First-principles data

At the r2SCAN+rVV10 level, the band of the antisymmetric N-C stretch of CH3 bonded to N (mixed with the rock of CH3 bonded to N; the higher in wavenumber of 2 such; one mode per cell) at the reacting site after the step O-SiMe3* + ZrCp(NMe2)3 → O-Zr(C5H5)(NMe2)2* + SiMe3(NMe2) (earlier: SiMe3(NMe2) binds at O-H and loses NMe2 as HNMe2) on (101) surface of α-cristobalite SiO2 with 4.9 Q³ silanols/nm² (1.6 nm² cell) (remark: not checked against measurements; the product may have lower forms) shows an integrated IR absorption intensity per cell, polarised along the surface normal of 16 km/mol.